Calculations on the aqueous species LaF₄(OH)²⁻ (trigonal-bipyramidal coordination, total spin 0) with ωB97M-V/SMD//B3LYP-D4 with no outer waters yield an energy of the highest occupied molecular orbital of -9.801 eV, an ε_LUMO (orbital may be diffuse) of 0.695 eV, a continuum solvation energy of -852.7 kJ/mol and a dipole moment about the center of mass of 1.79 D.